* Ta3W2Mo3P8 [Pm]: HSE density of states within about 0.4 eV of the Fermi level 0.331 states/eV per atom
* PdAu5In2 [#55], neutral vacancy on the palladium sublattice, 32-atom cell: r²SCAN density of states within about 0.4 eV of the Fermi level 0.336 states/eV per atom
* Ag4HgGe2S7 [#9], gallium dopant on a germanium site (site 1 of 2), 1 in 4: HSE substitution energy 0.23 eV
* Ca2Cu3ZnGa4 [#115], neutral gallium-on-copper antisite defect (4-fold site), 30-atom cell: BEEF-vdW density of states within about 0.4 eV of the Fermi level 0.392 states/eV per atom
* Ba2LaRuO6 [#148], neutral vacancy on the barium sublattice, 30-atom cell: GGA-PBEsol (remark: not the ground state) net spin moment of the cell 6.998 μB, largest spin moment on one atom 1.452 μB
* Fe4AlSi3 [#123], neutral vacancy on the iron sublattice, 32-atom cell, from the pure elements: MS1 (remark: doubtful: it includes the strain energy of another functional's geometry) formation energy 2.26 eV
* Ti6Rh7Al16 [Fm-3m], Au substituting for Rh (site 1 of 2), 1 in 7: HSE density of states within about 0.4 eV of the Fermi level 0.284 states/eV per atom
* Sc4RuZnGa2 [R-3m], (10-10) surface, 4.0 Å film: BEEF-vdW density of states within about 0.2 eV of the Fermi level 1.024 states/eV per atom